DFT results

According to GGA-PBE, trigonal BiCd$_{2}$PTe$_{6}$ (No. 157) has a near-Fermi-level density of states (DOS, window half-width ≈ 0.2 eV) of 0.522 states/eV per atom. At the PET-MAD-S 1.6 (machine-learned potential) level, trigonal Zn$_{4}$S$_{3}$Se (No. 156) shows a mean atomic volume of 20.4 Å3/atom. According to mBJ, orthorhombic AlGa$_{2}$PAs$_{2}$ (No. 44) has a hole conductivity effective mass (directional harmonic mean) of 0.266 m₀. According to MACE-MPA-0 (machine-learned potential), rhombohedral BiAgO$_{2}$ (No. 166) has an E$_{f}$ of -0.78 eV/atom.